formula & case & method & remark & nuclear quadrupole coupling constant C_Q of ⁶⁷Zn [MHz] \\
\hline
amorphous InGaZnO4 quenched at 270 K/ps & Zn atom (bonded to 4 O; 3.70 Å from the defect) at an O vacancy (charge 0; the missing O was bonded to 1 In, 1 Ga and 2 Zn; nearest metals Zn at 1.8 Å, Ga at 1.9 Å, In at 2.0 Å, Zn at 2.5 Å and Zn at 3.7 Å) & HSE06 on r2SCAN geometries & such values missed their lab check; a learned potential made the glass & 17.2 \\